DFT results

At the rev-vdW-DF2 level, the (11$\bar{2}$0) hexagonal Nb$_{2}$CSi surface (space group P6$_{3}$/mmc) (4.8 Å thick film) shows a vacuum work function of 4.31 eV. At the r2SCAN level, the (100) surface of Mn2Ga5 (space group P4/mbm) (4.3 Å film) (remark: doubtful) shows a vacuum work function of 4.39 eV. According to HSE06, the (100) tetragonal AlPt$_{2}$ScCa surface (space group I$\bar{4}$m2) (12.5 Å thick film) has a vacuum work function of 3.42 eV. At the HSE06 level, the (110) cubic GaCuGe surface (space group F$\bar{4}$3m) (10.2 Å thick film) shows a vacuum work function of 4.50 eV.